First-principles data

Ge [Fd-3m], interstitial Co at the Lomer edge dislocation, Burgers vector 1/2⟨110⟩, line along ⟨110⟩, glide plane (001), core structure: 5/7 ring, one defect per 16.1 Å of line; HSE06 on r²SCAN geometries (remark: the same calculation in r2SCAN missed its lab check in Si; an electronic state is unsure; the crystal between the cell's cores is strongly sheared); binding energy to the dislocation (positive if they attract, charge +1) 0.11 eV; binding energy to the dislocation (positive if they attract, charge 0) 0.86 eV
gas-phase dissociation InMe2(OSiH3)⁺ → InMe2⁺ + SiH3O; ωB97M-V//ωB97X-D3(BJ) (remark: not checked against measurements); dissociation energy at 0 K 1.30 eV
SiN(CH3)2 adsorbed on Si-terminated PtSi(011) (axes b < a < c); r²SCAN+rVV10//rev-vdW-DF2 (remark: the same calculation in rev-vdW-DF2 missed its lab check); formation energy (against CH4(g), NH3(g), SiH4(g) and H2(g)) 0.76 eV
gaseous RuCl(CO)⁺, triplet, cation of: carbonylchlororuthenium; B2GP-PLYP-D3(BJ)//ωB97X-D3(BJ); electronic energy of the quintet relative to the triplet 0.25 eV
reaction Al(acac)(CH3)2* → Al(acac)(CH3)* + CH3* on Al-terminated θ-CuAl2(001), acac: acetylacetonate; optB88-vdW//rev-vdW-DF2 (remark: the same calculation in rev-vdW-DF2 missed its lab check); activation barrier from the adsorbed reactant 0.52 eV; energy of the transition state relative to the gas-phase reactant -1.62 eV
purple plague (AuAl2), single-crystalline, (111) top surface, I ∥ [10-1], specularity parameter p = 0 at all surfaces; r²SCAN + a Boltzmann size-effect model (remark: not checked against measurements; its bulk resistivity comes from a calculation that missed its lab check); thin-film resistivity at 295 K (5 nm thick) 17.8 μΩ cm; thin-film resistivity at 295 K (10 nm thick) 11.8 μΩ cm; thin-film resistivity at 295 K (20 nm thick) 8.71 μΩ cm
sinoite (Si2N2O), vacant N site paired with O on the N site, charge 0, atom: O with 2 Si at 1.64 to 1.66 Å, part of the defect; DFT-r2SCAN (remark: the vacancy's electrons may be shared out unevenly); Bader charge of O (ground state) -1.63 e; change in the Bader charge of O (from the perfect crystal) 0.01 e
gas-phase dissociation WO2(NEtMe)2⁻ → WO2(NEtMe) + NEtMe⁻; ωB97M-V//ωB97X-D3(BJ) (remark: not checked against measurements); dissociation energy at 0 K 3.85 eV
α-cristobalite SiO2(101) with 4.9 Cl per nm², reaction Ru(tmm)(CO)3 → Ru(tmm)(CO)2* + CO (Ru(tmm)(CO)3 = tricarbonyl(trimethylenemethane)ruthenium), 1.63 nm² cell, gas at 10 Pa; transition-state theory on optB88-vdW//r²SCAN+rVV10 (remark: r2SCAN+rVV10 missed its lab check on sticking probabilities); log10 of the net rate per site in s⁻¹, ignoring competing reactions (150 °C) -13.4; log10 of the net rate per site in s⁻¹, ignoring competing reactions (250 °C) -10.6; log10 of the net rate per site in s⁻¹, ignoring competing reactions (350 °C) -8.7; log10 of the net rate per site in s⁻¹, ignoring competing reactions (450 °C) -7.4
underdense amorphous InGaZnO4 of density 4.75 g/cm³, Zn atom (with a share of the trapped electrons; neighbours O at 1.99, 2.00 and 2.04 Å; nearest metal Zn at 2.35 Å; 2.98 Å from the defect) at an O vacancy holding one H (charge -1; as H on metal; the missing O was bonded to 1 In, 2 Ga and 1 Zn; nearest metals Ga at 1.9 Å, Ga at 2.2 Å, In at 2.3 Å, Ga at 2.9 Å and Zn at 3.0 Å); DFT-r2SCAN (remark: such values missed their lab check; a learned potential made the glass; metals trap two of the electrons, and in HSE06 such forms are almost never as stable as charge +1); quadrupole coupling C_Q of ⁶⁷Zn 13.7 MHz; field-gradient asymmetry η 0.84
anatase TiO2:Y,Cl (1 Y replacing Ti, 1 Cl replacing O, 16-formula-unit cell), lowest arrangement found, stress-free, space group Pm, the ideal anatase cell's axes a ≤ b, single domain at 0 K and fixed strain; r²SCAN+rVV10 with PBEsol's Born charges and ε∞ (remark: this method missed its lab check; the cell is polar, so this may be a frozen ferroelectric's response); mean static permittivity 50.1; static permittivity along a 44.7; static permittivity along b 78.2; static permittivity along c 27.4
PdIn [Pm-3m]; DFT-r2SCAN; lattice constant a 3.268 Å; vs observed: a = 3.249 Å (B2)